Simulation summary

At the r²SCAN+rVV10 level, P3121 BeF2(10-10) on P63mc GaN(10-10) shows a separation work of 1.68 J m⁻², a closest atomic contact across the interface of 1.73 Å and an interface dipole Δ of 1.51 eV.
At the r²SCAN+rVV10 level, Fm-3m NaI(110) on P-4m2 CdZnTe2(100) [zincblende (110)], fit 2 shows a separation work of 0.539 J m⁻², a closest atomic contact across the interface of 2.97 Å and an interface dipole Δ of -0.642 eV.